Calculated properties

| formula | space group | case | theory | remark | result |
|---|---|---|---|---|---|
| BaCaPt | P4/nmm | - | PBEsol | doubtful | density of states within about 0.2 eV of the Fermi level 0.536 states/eV per atom |
| Ru-Ni compound Ru4Ni5 | I4/mmm, No. 139 | in the Fe4Ni5 lattice | HSE06 | doubtful: it relaxed to a cell whose proportions differ from the given one's by over 8% | density of states within about 0.2 eV of the Fermi level 0.905 states/eV per atom |
| Pd5SnTe2 (palladium tin telluride) | I4/mmm, No. 139 | -2% biaxial strain parallel to (001) | OFR2 | - | density of states within about 0.2 eV of the Fermi level 0.314 states/eV per atom |
| Co-Ni compound Co5Ni3 | I-4m2, No. 119 | - | r2SCAN | - | density of states within about 0.2 eV of the Fermi level 0.772 states/eV per atom; spin polarisation near the Fermi level -65.13 %; largest spin moment on one atom 1.988 μB |